First-principles data

[r2SCAN meta-GGA] Sc2MgTiO (P4/mmm, No. 123): imaginary part of the interband dielectric function at 3 eV = 12, imaginary part of the interband dielectric function at 5 eV = 6.9